Li2PdO2 (No. 71) / r2SCAN / E_f: -1.5 eV atom⁻¹